r2SCAN run on Si2N2O layer on Si(001), Si dangling bond (backed by three Si, a centre of the Pb family) near the interface, 0.8 Å into the Si from interface 1, total charge 0, reaction: Si• + H2 → Si-H + H (remark: one path at one site in one model; the released atom ends up bonded, not free; an end point may not be fully relaxed; more than one step, with one saddle converged; the same calculation in HSE06 missed its lab check) finished: E_TS − E(DB⁰) − E(H2, gas) = 1.34 eV
rev-vdW-DF2 run on CH3CHCHN(CH3)CH3* on Al-terminated θ-CuAl2(001) (remark: this method missed its lab check on binding energies) finished: ΔG of adsorption at 200 °C and a pressure of 10 Pa, harmonic adsorbate model = -0.07 eV, ΔG of adsorption at 300 °C and a pressure of 10 Pa, harmonic adsorbate model = 0.24 eV, ΔG of adsorption at 400 °C and a pressure of 10 Pa, harmonic adsorbate model = 0.55 eV
HSE06 on r2SCAN geometries run on non-crystalline In–Ga–Zn oxide with [In]:[Ga]:[Zn] = 5:1:3, O atom (bonded to 2 In, 1 Ga and 1 Zn; 3.81 Å from the defect) at interstitial H (charge -1; as a hydroxyl; nearest metals Zn at 2.4 Å, In at 2.5 Å, In at 2.6 Å, In at 2.9 Å and In at 3.1 Å) (remark: such values missed their lab check; a learned potential made the glass; it may ionize in a larger cell; metals trap two of the electrons, and in HSE06 such forms are almost never as stable as charge +1; includes a lasting rearrangement of the glass) finished: ¹⁷O NMR quadrupolar coupling parameter C_Q = 0.71 MHz
HSE06 on r2SCAN+rVV10 geometries run on orthorhombic antipolar HfO2 (space group No. 61, Pbca) containing silicon on 6.25% of its cation sites, unstressed, disorder represented by a single Hf30Si2O64 quasirandom cell (remark: not checked against measurements) finished: relative energy with respect to the ferroelectric Pca2_1 phase = 23.6 meV per formula unit
PBE0-D3(BJ) run on the gas-phase reaction Cu(nacnac)(vtms) → Cu(nacnac) + SiMe3(vinyl), nacnac: N,N'-dimethyl-2,4-pentanediiminato, vtms: vinyltrimethylsilane (remark: this method missed its lab check) finished: reaction enthalpy for bond cleavage at 298 K = 146.6 kJ mol⁻¹, ΔS_rxn at 298 K and 1 bar = 194 J/(mol K)
r2SCAN run on α-Ga2O3 (space group R-3c), N on O's site, charge -1 finished: off-center displacement of N = 0.05 Å
r2SCAN run on non-crystalline In–Ga–Zn oxide with [In]:[Ga]:[Zn] = 1:1:4, O atom (bonded to 1 In and 3 Zn; 3.27 Å from the defect) at an O vacancy (charge 0; the missing O was bonded to 4 Zn; nearest metals Zn at 1.5 Å, Zn at 1.8 Å, Zn at 1.9 Å, Zn at 3.2 Å and Zn at 3.3 Å) (remark: such values missed their lab check; a learned potential made the glass) finished: ¹⁷O NMR quadrupolar coupling parameter C_Q = -1.78 MHz, asymmetry parameter η of the electric field gradient tensor = 0.73
r2SCAN+rVV10 run on hydroxylated monoclinic HfO2(-111), with 2.3 terminal OH and 2.3 bridging OH per nm², S atom (bonded to H and C, and to Hf of the surface; donating an H bond to O) of intact adsorbed PhSH, coverage 0.76 per nm² finished: sulfur–hydrogen bond length = 1.39 Å, sulfur–carbon bond length = 1.77 Å, sulfur–hafnium bond distance to the surface = 2.89 Å, r(H···O) as hydrogen-bond donor = 1.74 Å, height along the surface normal, measured from the adsorbate-free slab's topmost heavy atom = 1.0 Å